Computed values

r2SCAN run on low-density amorphous InGaZnO4 (5.53 g/cm³), In atom (neighbours O at 2.09, 2.10, 2.23 and 2.31 Å; nearest metal In at 3.10 Å; 1.72 Å from the defect) with the most spin in its sphere at an O vacancy holding one H (charge 0; as H on metal; the missing O was bonded to 2 In and 1 Ga; nearest metals In at 1.7 Å, In at 2.1 Å, Ga at 2.9 Å, Zn at 3.0 Å and Ga at 3.1 Å) (remark: not checked against measurements; a learned potential made the glass; it may ionize in a larger cell; this method's Ga and In couplings were 30 to 70% too small in two measured radicals; the isotropic part lacks core polarization; this form is never the stable one in HSE06) finished: isotropic ¹¹⁵In hyperfine coupling = 4449 MHz, principal ¹¹⁵In hyperfine value (smallest in size) = 4356 MHz, principal ¹¹⁵In hyperfine value (middle in size) = 4360 MHz, principal ¹¹⁵In hyperfine value (largest in size) = 4631 MHz